DFT results

Task: estimate the HSE06 result for an Al atom (bonded to 4 O at 1.73 to 1.81 Å; 2.2 Å from the defect's centre; 2.6 Å into the amorphous Al2O3 from the interface at the Ga face (0001) of Al0.25Ga0.75N) at an O vacancy (charge +2; 3.0 Å into the amorphous Al2O3 from the interface at the Ga face (0001) of Al0.25Ga0.75N) in a stack of Al2O3/Al0.25Ga0.75N(0001) stack (remark: one small model of the interface; the glass has partly ordered).
Answer: aluminum partial atomic charge (IAO scheme, ground state) 1.32 e

Task: estimate the HSE06 result for an Al atom (bonded to 3 O at 1.78 to 1.89 Å and 1 Hf at 3.10 Å; 1.4 Å from the defect's centre; at the interface) at an O vacancy (charge 0; 0.1 Å into the amorphous Al2O3 from the interface) in a stack of HfO2 on Al2O3 (both amorphous) (remark: one small model of the interface; a lower structure may be missing).
Answer: aluminum partial atomic charge (IAO scheme, ground state) 0.71 e